Simulation summary

## Al1 As1 Ga1 Sb3 (Imm2, No. 44)
PBEsol results
formation energy: 0.10 eV/atom

## S1 Se1 Zn2 (P3m1, No. 156), +2.25% (0001) biaxial strain
LAK results
volume per atom: 22.8 Å3/atom

## Al1 Cs1 O4 Si1 (Pnc2, No. 30)
HSE06 results
remark: doubtful: it includes the strain energy of another functional's geometry
total-energy difference E − E(ordered Pna21): 98.32 meV atom⁻¹

## SnSi5Ge6 (P3m1), -1.5% biaxial strain in the (0001) plane
r²SCAN results
calculated E_gap: 0.00 eV

## Ge9 Si5 (R3m, No. 160), +1.6% biaxial strain parallel to (0001), zero out-of-plane strain
PBE results
strain-induced change in total energy: 6.366 meV atom⁻¹
average in-plane stress (tensile positive): 2.710 GPa

## Ga3AlAs4 (gallium aluminum arsenide) (P3m1, No. 156), +1.2% [0001] uniaxial strain
GW (G0W0 from PBE) results
calculated minimum direct band gap: 1.351 eV
experiment: Ga0.75Al0.25As (alloy, F-43m): band gap 1.81 eV (film, 300 K, direct, reflectivity)

## Ge1 Si3 (R3m, No. 160), -3% (0001) biaxial strain
PBE results
unit cell dimension a: 3.802 angstrom
c-axis lattice parameter: 19.44 angstrom
density: 3.212 g/cm3
nearest-neighbor distance averaged over all atoms: 2.352 angstrom
minimum distance from Ge to its nearest neighbors: 2.365 angstrom
distance from germanium to the furthest atom in its first coordination sphere: 2.424 angstrom

## P2 Te3 (Pnma, No. 62)
PET-OMAD-S+D3(BJ) (machine-learned potential) results
volume per atom: 23.7 Å3/atom